formula  space group  case  theory  perpendicular strain ε_⊥ along the (0001) normal [%]
TeP2O6F2  P-3  -1% biaxial strain in the (0001) plane  HSE06+D3  1.140
Ge2Si2C  R3m  -1.2% biaxial strain in the (0001) plane  r²SCAN  0.512
zirconium disulfide (ZrS2)  R-3m  (0001) biaxial strain, ε = +1.5%  r²SCAN+D3(BJ)  -0.918
strontium zinc oxide (SrZnO2)  R-3m  (0001) biaxial strain, ε = -2.4%  HSE  1.165
Hf2TiPt9  P-3m1  -2.25% biaxial strain in the (0001) plane  r²SCAN  1.639
Ba5Ta4O15  P-3m1  (0001) biaxial strain, ε = +2%  r²SCAN  -1.409
SrAl2C2  P-3m1  (0001) biaxial strain, ε = +0.8%  r²SCAN  -0.282
nickel carbodiimide (NiCN2)  R-3m  (0001) biaxial strain, ε = -1.5%  HSE  0.632
Cd2Sc3InO8  R-3m  (0001) biaxial strain, ε = -1.2%  r²SCAN  0.986
Pb3SnS4  R-3m  -1.2% biaxial strain in the (0001) plane  r²SCAN  1.227
AlB6N4P3  R3m  (0001) biaxial strain, ε = +3%  r²SCAN  -0.685
MgZn5S4Se2  P3m1  (0001) biaxial strain, ε = +1%  r²SCAN  -0.606
LaNiAl4Ge2  R-3m  (0001) biaxial strain, ε = +2%  r²SCAN  -1.033
InAl2NAs2  P3m1  (0001) biaxial strain, ε = -1.5%  r²SCAN  0.759
InAlS3  R3m  (0001) biaxial strain, ε = +1.5%  r²SCAN+D3(BJ)  -1.383
BeCd2ZnTe4  R3m  (0001) biaxial strain, ε = +1%  HSE  -0.622